Simulation summary

r²SCAN predicts that hexagonal Sc3PdPt2Ga3 [P-62m] has an interband contribution to ε2 at 0.5 eV of 22, an interband contribution to ε2 at 0.75 eV of 24, an interband contribution to ε2 at 1 eV of 19, an interband contribution to ε2 at 1.25 eV of 26, an interband contribution to ε2 at 1.5 eV of 23 and an interband contribution to ε2 at 2 eV of 25.
r²SCAN predicts that rhombohedral Ca3MgSc3Se8 [R-3m] has a reflectance at a wavelength of 450 nm of 26 %, a reflectance at a wavelength of 550 nm of 21 %, a reflectance at a wavelength of 633 nm of 18 % and a reflectance at a wavelength of 650 nm of 18 %.
HSE06 gives monoclinic CuSc2B4O10 [P21/c] a highest Cu on-site moment magnitude within atom-centered spheres of 0.75 μ_B.
r²SCAN predicts that monoclinic ordered Ba0.5Sr1.5Ag [C2/m] has an elastic stiffness constant C44 of 11.4 GPa, an elastic stiffness constant C55 of 8.5 GPa, an elastic stiffness constant C66 of 9.9 GPa, an elastic stiffness constant C15 of 1.8 GPa, an elastic stiffness constant C25 of -0.1 GPa and an elastic stiffness constant C35 of 0.0 GPa.
r²SCAN predicts that monoclinic Mn4FeC2 [C2] has an elastic stiffness constant C11 of 241 GPa, an elastic stiffness constant C12 of 58.4 GPa, an elastic stiffness constant C13 of 64.0 GPa, an elastic stiffness constant C22 of 245 GPa, an elastic stiffness constant C23 of 74.0 GPa and an elastic stiffness constant C33 of 298 GPa.
r²SCAN predicts that α-AlF3 has a minimum Al–F interatomic distance of 1.80 Å.
r²SCAN gives CaLa3Au2 [Pmc21] a plasma energy of 2.25 eV, an RMS Fermi velocity of 2.32 ×10⁵ m/s, a bulk resistivity × electron mean free path of 24.5 ×10⁻¹⁶ Ω m², a minimum unscreened plasma frequency of 1.99 eV, a maximum Drude plasma frequency of 2.47 eV and a ρλ product along the best axis of 20.5 ×10⁻¹⁶ Ω m².
r²SCAN gives orthorhombic Fe2Pd8Au [Immm] a plasma energy of 3.92 eV, an RMS Fermi velocity of 4.42 ×10⁵ m/s, a bulk resistivity × electron mean free path of 17.0 ×10⁻¹⁶ Ω m², a minimum unscreened plasma frequency of 3.71 eV, a maximum Drude plasma frequency of 4.28 eV and a ρλ product along the best axis of 14.4 ×10⁻¹⁶ Ω m².